Q: What does GGA-PBEsol give for a neutral missing titanium atom (site 1 of 2) in Ti₄Si₃Ge (space group P2/m, no. 10) (calculated in a cell of 32 atoms)?
A: The average DOS within approximately ±0.4 eV of the Fermi level is 0.630 states/eV per atom.

Task: estimate the GGA-PBE result for Si₂CGe (space group R3m, no. 160).
Answer: average DOS within approximately ±0.4 eV of the Fermi level 0.235 states/eV per atom

Q: What does GGA-PBEsol give for indium replacing gold in ScAuSi (space group P-6m2, no. 187) (site fraction 1/8)?
A: The average DOS within approximately ±0.4 eV of the Fermi level is 0.390 states/eV per atom.

Task: estimate the optB88-vdW result for the neutral oxygen interstitial in RhPt (space group R-3m, no. 166) (calculated in a cell of 32 atoms).
Answer: average DOS within approximately ±0.4 eV of the Fermi level 1.487 states/eV per atom

Task: estimate the GGA-PBE result for a neutral missing nickel atom in CoNiCu₄ (space group R-3m, no. 166) (calculated in a cell of 24 atoms).
Answer: average DOS within approximately ±0.4 eV of the Fermi level 1.030 states/eV per atom, spin polarisation in the vicinity of the Fermi level -46.06 %, total spin moment per cell 7.288 Bohr magnetons and largest on-site spin moment 1.668 Bohr magnetons

Q: What does r2SCAN+rVV10 give for Sn₃C₂Ge (space group P6₃mc, no. 186)?
A: The average DOS within approximately ±0.4 eV of the Fermi level is 0.191 states/eV per atom.

Q: What does GGA-PBEsol give for chlorine replacing tellurium in a sheet of HfTeS₂ (with 25% chlorine)?
A: The average DOS within approximately ±0.4 eV of the Fermi level is 0.164 states/eV per atom.

Q: What does rSCAN give for Re₇B₃ (space group P6₃mc, no. 186)?
A: The average DOS within approximately ±0.4 eV of the Fermi level is 0.488 states/eV per atom.

Q: What does GGA-PBE give for tantalum replacing molybdenum (next to 8 Mo, 5 Nb and 1 Ti) in TiNb₂Mo₅ (space group Cm, no. 8) (with 5% tantalum and -2.4% equibiaxial strain parallel to (001) in the ordered crystal's frame)?
A: The average DOS within approximately ±0.4 eV of the Fermi level is 0.726 states/eV per atom.

Task: estimate the r2SCAN meta-GGA result for SnSiGe₂ (space group R3m, no. 160).
Answer: average DOS within approximately ±0.4 eV of the Fermi level 0.053 states/eV per atom

Task: estimate the PBE+D3(BJ) result for TiMo2PtS8 (space group P3m1) (remark: doubtful).
Answer: average DOS within approximately ±0.4 eV of the Fermi level 0.319 states/eV per atom

Task: estimate the DFT-LDA result for TiMo₂WFe₈ (space group P3m1, no. 156).
Answer: average DOS within approximately ±0.4 eV of the Fermi level 1.387 states/eV per atom and E_mix (ref. TiMo₃Fe₈ and TiW₃Fe₈, both P3m1) -0.959 meV per atom